First-principles data

Q: What does rev-vdW-DF2 give for As2Te2S (C2/m)?
A: The average volume per atom is 25.9 Å³/atom.

Task: estimate the OFR2 result for a rhodium dopant on a nickel site in B20 nickel monosilicide (P2_13) (1 out of 16) (remark: doubtful: it includes the strain energy of another functional's geometry).
Answer: energy of substitution -0.73 eV